## CsK2Sb (cesium potassium antimonide) (Fm-3m)
HSE results
ion-clamped dielectric constant: 6.11
optical refractive index: 2.47
refractive index anisotropy (Δn): 0.000
reflectance R (hν < Eg): 0.180
electronic part of the polarisability (αel): 23.5 Å³ per formula unit
measured: refractive index = 3.19 (at 1064 nm)

## SrHf4(AsO4)6 (R-3)
r²SCAN results
ion-clamped dielectric constant: 2.99
ionic part of the relative permittivity: 7.72
optical refractive index: 1.73
refractive index anisotropy (Δn): 0.004
reflectance R (hν < Eg): 0.071
electronic part of the polarisability (αel): 52.5 Å³ per formula unit

## Tm2Sn2O7 (thulium stannate) (Fd-3m)
r²SCAN results
ion-clamped dielectric constant: 3.99
ionic part of the relative permittivity: 15.7
optical refractive index: 2.00
refractive index anisotropy (Δn): 0.000
reflectance R (hν < Eg): 0.111
electronic part of the polarisability (αel): 16.3 Å³ per formula unit

## RbMgPO4·6H2O (Pmn21)
HSE results
ion-clamped dielectric constant: 2.22
optical refractive index: 1.49
refractive index anisotropy (Δn): 0.004
reflectance R (hν < Eg): 0.039
electronic part of the polarisability (αel): 15.9 Å³ per formula unit

## Pb4(CO3)Cl6·H2O (P21/m)
r²SCAN and r²SCAN+rVV10 results
ion-clamped dielectric constant: 4.40
ionic part of the relative permittivity: 25.8
optical refractive index: 2.10
refractive index anisotropy (Δn): 0.078
reflectance R (hν < Eg): 0.126
electronic part of the polarisability (αel): 40.0 Å³ per formula unit

## AgScCr2O8 (I-4m2)
r²SCAN results
ion-clamped dielectric constant: 5.78
ionic part of the relative permittivity: 13.8
optical refractive index: 2.40
refractive index anisotropy (Δn): 0.101
reflectance R (hν < Eg): 0.170
electronic part of the polarisability (αel): 21.7 Å³ per formula unit

## rhombohedral cesium germanium iodide
HSE results
ion-clamped dielectric constant: 6.34
optical refractive index: 2.52
refractive index anisotropy (Δn): 0.032
reflectance R (hν < Eg): 0.186
electronic part of the polarisability (αel): 32.1 Å³ per formula unit

## SrY2Se4 (Pnma)
HSE results
ion-clamped dielectric constant: 5.98
optical refractive index: 2.45
refractive index anisotropy (Δn): 0.061
reflectance R (hν < Eg): 0.176
electronic part of the polarisability (αel): 28.7 Å³ per formula unit

## SrAl2O(BO3)2 (R-3c)
HSE results
ion-clamped dielectric constant: 2.31
optical refractive index: 1.52
refractive index anisotropy (Δn): 0.069
reflectance R (hν < Eg): 0.043
electronic part of the polarisability (αel): 12.1 Å³ per formula unit

## Ca2CrNbO6 (P21/c)
HSE results
ion-clamped dielectric constant: 4.63
optical refractive index: 2.15
refractive index anisotropy (Δn): 0.016
reflectance R (hν < Eg): 0.134
electronic part of the polarisability (αel): 15.0 Å³ per formula unit

## CuGeON (Pmc21)
HSE results
ion-clamped dielectric constant: 4.52
optical refractive index: 2.13
refractive index anisotropy (Δn): 0.228
reflectance R (hν < Eg): 0.130
electronic part of the polarisability (αel): 6.80 Å³ per formula unit

## Sn2(PO4)Cl (Ama2)
HSE results
ion-clamped dielectric constant: 3.95
optical refractive index: 1.99
refractive index anisotropy (Δn): 0.088
reflectance R (hν < Eg): 0.109
electronic part of the polarisability (αel): 16.9 Å³ per formula unit